{"formula": "orthorhombic VSnS4", "sg": "No. 31", "xc": "r²SCAN+D3(BJ)", "enthalpy of formation [eV atom⁻¹]": -0.75}
{"formula": "triclinic Fe3PdPtNi2", "sg": "No. 2", "xc": "r2SCAN", "net magnetic moment μ [μ_B/atom]": 1.60}
{"formula": "trigonal ZrTaCSn", "sg": "No. 164", "case": "carbon-site oxygen (O_C) (next to 6 Zr), 1-in-8 replacement", "xc": "MS-PBEl", "average DOS within approximately ±0.4 eV of the Fermi level [states/eV per atom]": 0.405}
{"formula": "rhombohedral RuCo3Ni3", "sg": "No. 160", "xc": "PBEsol", "average DOS within approximately ±0.2 eV of the Fermi level [states/eV per atom]": 1.343, "spin polarization near the Fermi level [%]": -52.72, "highest spin magnetic moment among all atomic sites [μ_B]": 1.714}
{"formula": "monoclinic In6P2AsSb3", "sg": "No. 6", "case": "neutral antisite antimony on the indium sublattice (Sb_In) (site 1 of 6), 24-atom cell, μi = μi(pure element)", "xc": "PBEsol", "energy of formation [eV]": 1.29}
{"formula": "orthorhombic GeSi5 (010)", "sg": "No. 31", "case": "H-terminated 11.6 Å slab", "xc": "PBEsol", "electron affinity [eV]": 3.82}
{"formula": "cubic ZrV2O7", "sg": "No. 205", "xc": "SG4", "calculated largest spacing between adjacent energy levels near the Fermi level [eV]": 2.559, "calculated energy separation between the highest filled and lowest empty states [eV]": 2.559, "experiment": "optical gap 2.05 eV (ceramic, 298 K, UV-vis absorption)"}
{"formula": "hexagonal Mg2Si", "sg": "No. 189", "case": "silicon-site aluminum (Al_Si) (site 2 of 2), 1-in-18 replacement", "xc": "LDA", "average DOS within approximately ±0.4 eV of the Fermi level [states/eV per atom]": 0.251}